Relaxed structures from a DFT study of F on C's site at the Si core of the Lomer edge dislocation in SiC (F-43m)

They can include metastable forms and reference structures, such as a clean host or a free molecule. Learned potentials proposed many of the starting structures, and made any amorphous part.

The defect in the dipole's cell (C279FSi280, net moment 1 μB), relaxed in r2SCAN:
560
Lattice="15.3561 -15.482 -1.5404 15.3562 15.482 1.5401 0 0 12.3218" pbc="T T T"
Si 15.299 -13.825 -0.001
C 13.908 -12.652 0
C 16.954 -12.726 0
Si 15.742 -9.395 0.001
Si 18.819 -9.439 0.002
Si 12.734 -9.316 0.001
Si 9.728 -9.203 0
C 14.274 -8.262 0.001
C 17.31 -8.303 0.001
C 20.423 -8.341 0.004
C 8.188 -8.19 0
C 11.269 -8.203 0.001
Si 6.65 -5.155 0
Si 9.726 -5.155 0
Si 12.738 -5.069 0
Si 15.739 -4.993 0.001
Si 18.824 -4.947 0.002
Si 21.967 -4.876 0.002
Si 25.119 -4.876 0.002
C 8.188 -4.169 -0.001
C 5.176 -4.055 0
C 11.2 -4.055 0
C 14.176 -3.914 0.002
C 17.223 -3.864 0.001
C 20.343 -3.791 0.001
C 26.744 -3.791 0.001
C 23.543 -3.691 0.001
Si 7.026 -1.022 -0.002
Si 9.35 -1.02 -0.001
Si 4.116 -0.717 0.019
Si 12.261 -0.716 0.019
Si 1.096 -0.593 0.001
Si 15.279 -0.592 0.001
Si 18.369 -0.519 0.001
Si 28.718 -0.518 0.001
Si 21.555 -0.363 0
Si 25.532 -0.363 0
C 5.776 0.307 0.038
C 10.602 0.306 0.039
C 15.058 -14.909 1.541
Si 14.069 -11.563 1.54
Si 17.115 -11.633 1.54
C 18.755 -10.56 1.54
C 15.66 -10.489 1.54
C 12.675 -10.372 1.54
Si 8.188 -7.178 1.54
Si 11.272 -7.182 1.541
Si 14.287 -7.194 1.541
Si 17.325 -7.192 1.542
Si 20.431 -7.195 1.545
Si 23.543 -7.198 1.544
C 6.641 -6.17 1.54
C 9.734 -6.17 1.54
C 12.778 -6.116 1.541
C 15.791 -6.085 1.542
C 18.867 -6.073 1.543
C 21.988 -6.033 1.542
Si 8.188 -3.167 1.54
Si 5.246 -3.016 1.541
Si 11.131 -3.015 1.541
Si 14.062 -2.838 1.548
Si 17.107 -2.762 1.542
Si 20.261 -2.665 1.541
Si 26.826 -2.665 1.541
Si 23.542 -2.534 1.541
C 6.769 -2.043 1.537
C 9.607 -2.043 1.537
C 15.481 -1.679 1.542
C 18.57 -1.614 1.541
C 28.518 -1.614 1.541
C 21.776 -1.479 1.541
C 25.312 -1.479 1.541
Si 6.177 1.417 1.52
Si 10.201 1.414 1.52
Si 3.02 1.585 1.537
Si 13.356 1.584 1.537
Si 16.431 1.656 1.54
Si 19.445 1.758 1.54
Si 27.642 1.758 1.54
Si 22.255 2.088 1.54
Si 24.831 2.088 1.54
C 8.186 2.427 1.465
C 4.757 2.657 1.536
C 11.618 2.658 1.535
C 14.777 2.756 1.54
C 17.823 2.83 1.54
C 20.703 3.051 1.54
C 26.384 3.051 1.54
C 23.544 3.325 1.54
Si 12.912 6.043 1.543
Si 15.989 6.086 1.541
Si 18.997 6.166 1.541
Si 22.003 6.279 1.541
C 8.187 7.12 1.543
C 11.308 7.141 1.545
C 14.421 7.18 1.541
C 17.457 7.22 1.541
C 20.462 7.279 1.541
Si 18.994 10.412 1.541
Si 12.907 10.535 1.542
Si 15.993 10.489 1.542
C 14.508 11.619 1.542
C 17.556 11.568 1.542
C 3.899 -1.784 1.554
C 12.478 -1.784 1.554
Si 6.605 5.975 1.558
Si 9.77 5.975 1.558
Si 15.306 -13.822 3.081
C 13.912 -12.652 3.081
C 16.963 -12.726 3.081
Si 15.745 -9.396 3.081
Si 18.825 -9.443 3.081
Si 12.736 -9.316 3.08
Si 9.728 -9.204 3.08
C 20.431 -8.352 3.081
C 14.276 -8.263 3.08
C 17.314 -8.306 3.08
C 8.188 -8.191 3.08
C 11.269 -8.204 3.08
Si 6.65 -5.156 3.081
Si 9.726 -5.156 3.081
Si 12.738 -5.07 3.082
Si 15.739 -4.994 3.083
Si 18.823 -4.946 3.081
Si 21.966 -4.875 3.081
Si 25.12 -4.875 3.081
C 8.188 -4.169 3.081
C 5.177 -4.056 3.082
C 11.199 -4.056 3.082
C 14.177 -3.917 3.085
C 17.221 -3.863 3.082
C 20.343 -3.79 3.081
C 26.745 -3.79 3.081
C 23.543 -3.69 3.081
Si 7.037 -1.034 3.077
Si 9.34 -1.033 3.077
Si 4.162 -0.687 3.081
Si 12.215 -0.687 3.081
Si 1.113 -0.589 3.08
Si 15.262 -0.589 3.08
Si 18.362 -0.517 3.081
Si 28.725 -0.517 3.081
Si 21.553 -0.363 3.081
Si 25.534 -0.363 3.081
C 5.887 0.378 3.079
C 10.491 0.377 3.079
C 2.788 0.51 3.081
C 13.589 0.51 3.08
C 16.674 0.573 3.081
C 19.766 0.673 3.081
C 27.321 0.674 3.081
C 22.726 1.071 3.081
C 24.361 1.071 3.081
Si 8.187 3.589 3.074
Si 4.897 3.762 3.081
Si 11.478 3.761 3.08
Si 14.615 3.849 3.08
Si 17.662 3.918 3.081
Si 20.611 4.102 3.081
Si 26.476 4.103 3.08
Si 23.544 4.29 3.08
C 6.591 4.786 3.078
C 9.783 4.786 3.078
C 12.976 4.922 3.08
C 16.071 4.993 3.081
C 19.056 5.11 3.081
C 22.014 5.273 3.081
C 25.073 5.273 3.08
Si 11.299 8.287 3.085
Si 14.406 8.289 3.082
Si 17.445 8.288 3.081
Si 20.46 8.3 3.081
C 9.743 9.45 3.082
C 12.864 9.409 3.083
C 15.94 9.398 3.082
C 18.953 9.366 3.081
Si 17.671 12.645 3.088
Si 14.625 12.72 3.082
C 16.251 13.803 3.082
C 15.058 -14.909 4.621
Si 14.069 -11.563 4.621
Si 17.115 -11.633 4.621
C 18.755 -10.56 4.622
C 15.66 -10.489 4.621
C 12.675 -10.371 4.621
Si 8.188 -7.179 4.621
Si 11.271 -7.183 4.621
Si 14.287 -7.195 4.62
Si 17.326 -7.194 4.62
Si 20.431 -7.195 4.617
Si 23.543 -7.198 4.617
C 6.642 -6.172 4.621
C 9.734 -6.172 4.621
C 12.778 -6.117 4.621
C 15.793 -6.088 4.62
C 18.868 -6.074 4.619
C 21.988 -6.033 4.619
Si 8.188 -3.165 4.621
Si 5.25 -3.014 4.621
Si 11.127 -3.014 4.621
Si 14.051 -2.829 4.621
Si 17.103 -2.761 4.621
Si 20.259 -2.665 4.621
Si 26.827 -2.665 4.621
Si 23.542 -2.534 4.621
C 6.769 -2.04 4.621
C 9.607 -2.04 4.621
C 3.922 -1.763 4.621
C 12.455 -1.764 4.621
C 15.473 -1.675 4.621
C 18.566 -1.613 4.621
C 28.523 -1.613 4.621
C 21.774 -1.479 4.621
C 25.313 -1.479 4.621
Si 6.219 1.431 4.621
Si 10.16 1.429 4.621
Si 3.038 1.593 4.621
Si 13.338 1.591 4.621
Si 16.425 1.658 4.621
Si 19.442 1.758 4.621
Si 27.645 1.759 4.621
Si 22.255 2.088 4.621
Si 24.832 2.088 4.621
C 8.186 2.408 4.621
C 4.771 2.655 4.621
C 11.604 2.656 4.621
C 14.768 2.756 4.621
C 17.819 2.83 4.621
C 20.702 3.05 4.621
C 26.385 3.051 4.621
C 23.544 3.325 4.621
Si 6.619 5.949 4.621
Si 9.756 5.948 4.621
Si 12.906 6.039 4.621
Si 15.986 6.085 4.621
Si 18.996 6.165 4.621
Si 22.003 6.278 4.621
C 8.187 7.112 4.621
C 11.3 7.13 4.621
C 14.417 7.176 4.621
C 17.456 7.219 4.621
C 20.462 7.278 4.621
Si 18.995 10.411 4.622
Si 12.908 10.536 4.622
Si 15.993 10.488 4.623
C 14.511 11.62 4.622
C 17.556 11.566 4.625
Si 15.299 -13.825 6.162
C 13.908 -12.652 6.161
C 16.954 -12.726 6.162
Si 15.742 -9.395 6.161
Si 18.819 -9.439 6.159
Si 12.734 -9.316 6.161
Si 9.728 -9.203 6.161
C 14.274 -8.262 6.161
C 17.311 -8.304 6.16
C 20.423 -8.341 6.157
C 8.188 -8.19 6.161
C 11.269 -8.203 6.161
Si 6.65 -5.156 6.16
Si 9.726 -5.156 6.16
Si 12.738 -5.07 6.16
Si 15.739 -4.994 6.158
Si 18.823 -4.947 6.159
Si 21.967 -4.876 6.159
Si 25.119 -4.876 6.159
C 8.188 -4.169 6.161
C 5.177 -4.057 6.16
C 11.199 -4.056 6.16
C 14.177 -3.917 6.156
C 17.222 -3.863 6.16
C 20.343 -3.791 6.16
C 26.745 -3.79 6.16
C 23.543 -3.691 6.16
Si 7.037 -1.034 6.165
Si 9.34 -1.033 6.165
Si 4.162 -0.687 6.161
Si 12.215 -0.687 6.161
Si 1.113 -0.589 6.162
Si 15.262 -0.589 6.162
Si 18.362 -0.518 6.161
Si 28.725 -0.517 6.161
Si 21.553 -0.363 6.161
Si 25.533 -0.363 6.161
C 5.887 0.378 6.163
C 10.49 0.377 6.162
C 2.787 0.51 6.162
C 13.589 0.51 6.161
C 16.674 0.573 6.161
C 19.766 0.673 6.161
C 27.321 0.673 6.161
C 22.726 1.071 6.161
C 24.361 1.071 6.161
Si 8.187 3.59 6.168
Si 4.897 3.761 6.161
Si 11.478 3.761 6.161
Si 14.615 3.849 6.162
Si 17.662 3.918 6.161
Si 20.611 4.102 6.161
Si 26.476 4.103 6.161
Si 23.544 4.29 6.161
C 6.591 4.786 6.164
C 9.784 4.786 6.163
C 12.976 4.922 6.162
C 16.071 4.993 6.161
C 19.056 5.111 6.161
C 22.014 5.273 6.161
C 25.073 5.273 6.161
Si 11.299 8.287 6.157
Si 14.405 8.288 6.16
Si 17.444 8.287 6.161
Si 20.46 8.299 6.161
C 9.743 9.449 6.16
C 12.864 9.409 6.159
C 15.939 9.395 6.16
C 18.953 9.365 6.161
Si 14.629 12.721 6.161
Si 17.682 12.654 6.161
C 16.259 13.808 6.161
C 15.042 -14.912 7.701
Si 14.063 -11.563 7.702
Si 17.103 -11.634 7.702
C 18.746 -10.554 7.701
C 15.654 -10.486 7.701
C 12.672 -10.37 7.701
Si 8.188 -7.178 7.701
Si 11.271 -7.182 7.701
Si 14.286 -7.194 7.701
Si 17.324 -7.192 7.7
Si 20.43 -7.192 7.699
Si 23.543 -7.193 7.697
C 6.641 -6.17 7.702
C 9.734 -6.17 7.701
C 12.778 -6.115 7.701
C 15.791 -6.084 7.7
C 18.867 -6.073 7.7
C 21.988 -6.032 7.7
Si 8.188 -3.167 7.702
Si 5.246 -3.016 7.701
Si 11.131 -3.015 7.701
Si 14.062 -2.838 7.694
Si 17.107 -2.763 7.7
Si 20.261 -2.666 7.701
Si 26.826 -2.666 7.701
Si 23.542 -2.534 7.701
C 6.769 -2.043 7.705
C 9.607 -2.043 7.705
C 3.899 -1.784 7.687
C 12.478 -1.784 7.687
C 15.482 -1.679 7.7
C 18.57 -1.615 7.7
C 28.518 -1.614 7.7
C 21.776 -1.48 7.701
C 25.311 -1.48 7.701
Si 6.177 1.416 7.722
Si 10.2 1.414 7.721
Si 3.02 1.585 7.705
Si 13.356 1.584 7.705
Si 16.431 1.656 7.702
Si 19.445 1.758 7.702
Si 27.642 1.758 7.702
Si 22.255 2.088 7.701
Si 24.831 2.088 7.701
C 4.757 2.657 7.706
C 11.618 2.658 7.706
C 14.777 2.756 7.702
C 17.823 2.83 7.701
C 20.703 3.051 7.701
C 26.384 3.051 7.701
C 23.544 3.325 7.701
Si 6.605 5.975 7.684
Si 9.769 5.974 7.684
Si 12.912 6.042 7.699
Si 15.989 6.086 7.701
Si 18.997 6.166 7.701
Si 22.004 6.279 7.701
C 8.187 7.119 7.698
C 11.307 7.141 7.697
C 14.421 7.179 7.7
C 17.457 7.22 7.701
C 20.463 7.279 7.701
Si 18.995 10.411 7.7
Si 12.908 10.535 7.7
Si 15.993 10.488 7.699
C 14.51 11.619 7.7
C 17.556 11.566 7.696
C 8.187 2.427 7.777
Si 8.188 3.799 9.095
Si 15.28 -13.826 9.241
C 13.894 -12.652 9.242
C 16.916 -12.728 9.241
Si 15.741 -9.394 9.241
Si 18.819 -9.438 9.241
Si 12.734 -9.315 9.242
Si 9.728 -9.203 9.242
C 14.273 -8.261 9.242
C 17.31 -8.302 9.241
C 20.424 -8.342 9.241
C 8.188 -8.19 9.242
C 11.268 -8.203 9.242
Si 6.65 -5.155 9.242
Si 9.726 -5.155 9.242
Si 12.738 -5.069 9.242
Si 15.739 -4.993 9.241
Si 18.824 -4.947 9.241
Si 21.966 -4.876 9.241
Si 25.12 -4.875 9.241
C 8.188 -4.169 9.243
C 5.176 -4.055 9.242
C 11.199 -4.055 9.242
C 14.176 -3.914 9.24
C 17.223 -3.864 9.241
C 20.343 -3.791 9.241
C 26.744 -3.79 9.241
C 23.543 -3.691 9.241
Si 7.026 -1.022 9.244
Si 9.35 -1.02 9.243
Si 4.116 -0.717 9.223
Si 12.261 -0.716 9.223
Si 1.096 -0.593 9.241
Si 15.279 -0.593 9.241
Si 18.369 -0.519 9.241
Si 28.718 -0.518 9.241
Si 21.555 -0.364 9.241
Si 25.531 -0.363 9.241
C 5.775 0.307 9.204
C 10.602 0.306 9.203
C 2.754 0.498 9.24
C 13.623 0.498 9.24
C 16.69 0.569 9.241
C 19.773 0.672 9.241
C 27.315 0.672 9.241
C 22.727 1.071 9.241
C 24.36 1.071 9.241
Si 4.868 3.756 9.245
Si 11.507 3.757 9.245
Si 14.628 3.848 9.242
Si 17.668 3.918 9.242
Si 20.613 4.103 9.242
Si 26.474 4.103 9.242
Si 23.544 4.29 9.242
C 6.574 4.82 9.236
C 9.8 4.821 9.234
C 12.986 4.929 9.24
C 16.077 4.996 9.241
C 19.059 5.112 9.241
C 22.015 5.274 9.242
C 25.072 5.274 9.241
Si 11.3 8.29 9.239
Si 14.407 8.29 9.241
Si 17.445 8.288 9.241
Si 20.46 8.3 9.241
C 12.864 9.409 9.241
C 15.941 9.398 9.24
C 18.954 9.366 9.241
C 9.743 9.451 9.24
Si 17.671 12.644 9.234
Si 14.624 12.719 9.24
C 16.251 13.803 9.24
C 15.043 -14.912 10.782
Si 14.063 -11.563 10.781
Si 17.103 -11.634 10.781
C 18.745 -10.553 10.783
C 15.654 -10.486 10.782
C 12.672 -10.37 10.782
Si 8.188 -7.177 10.782
Si 11.272 -7.182 10.782
Si 14.287 -7.193 10.782
Si 17.324 -7.191 10.782
Si 20.43 -7.192 10.784
Si 23.543 -7.193 10.785
C 6.641 -6.171 10.782
C 9.734 -6.171 10.782
C 12.778 -6.116 10.782
C 15.791 -6.084 10.782
C 18.867 -6.073 10.782
C 21.988 -6.031 10.783
Si 8.188 -3.163 10.782
Si 5.246 -3.012 10.782
Si 11.131 -3.011 10.782
Si 14.06 -2.834 10.782
Si 17.109 -2.764 10.782
Si 20.262 -2.666 10.782
Si 26.825 -2.666 10.782
Si 23.542 -2.534 10.782
C 6.769 -2.037 10.782
C 9.606 -2.036 10.782
C 3.902 -1.776 10.782
C 12.474 -1.776 10.782
C 15.485 -1.68 10.782
C 18.572 -1.615 10.782
C 28.516 -1.615 10.782
C 21.777 -1.48 10.782
C 25.31 -1.48 10.782
Si 5.893 1.286 10.782
Si 10.489 1.282 10.782
Si 2.969 1.583 10.782
Si 13.404 1.583 10.782
Si 16.451 1.655 10.782
Si 19.452 1.758 10.782
Si 27.635 1.758 10.782
Si 22.257 2.087 10.782
Si 24.83 2.088 10.782
C 4.639 2.656 10.782
C 11.737 2.658 10.781
C 14.814 2.754 10.782
C 17.837 2.83 10.782
F 8.191 3.122 10.78
C 20.708 3.052 10.782
C 26.379 3.052 10.782
C 23.544 3.325 10.782
Si 6.609 5.984 10.782
Si 9.766 5.983 10.782
Si 12.912 6.043 10.782
Si 15.99 6.087 10.782
Si 18.997 6.166 10.782
Si 22.004 6.279 10.782
C 8.187 7.125 10.782
C 11.307 7.141 10.782
C 14.421 7.18 10.782
C 17.458 7.221 10.782
C 20.463 7.279 10.782
Si 18.994 10.412 10.782
Si 12.907 10.535 10.781
Si 15.993 10.489 10.781
C 14.508 11.619 10.781
C 17.556 11.568 10.78
C 2.754 0.498 12.324
C 13.623 0.499 12.323
C 16.689 0.569 12.323
C 19.773 0.672 12.322
C 27.315 0.672 12.322
C 22.727 1.071 12.322
C 24.36 1.071 12.322
Si 4.868 3.756 12.319
Si 11.507 3.757 12.318
Si 14.628 3.848 12.321
Si 17.668 3.918 12.321
Si 20.613 4.103 12.322
Si 26.474 4.103 12.322
Si 23.544 4.29 12.322
C 6.575 4.82 12.328
C 9.8 4.821 12.329
C 12.986 4.929 12.323
C 16.077 4.996 12.322
C 19.059 5.112 12.322
C 22.015 5.274 12.322
C 25.072 5.274 12.322
Si 11.3 8.29 12.324
Si 14.407 8.29 12.323
Si 17.445 8.288 12.322
Si 20.46 8.3 12.322
C 12.864 9.409 12.323
C 15.941 9.398 12.322
C 18.953 9.366 12.322
C 9.743 9.451 12.323
Si 17.672 12.647 12.322
Si 14.622 12.719 12.322
C 16.247 13.802 12.322
Si 8.188 3.798 12.468
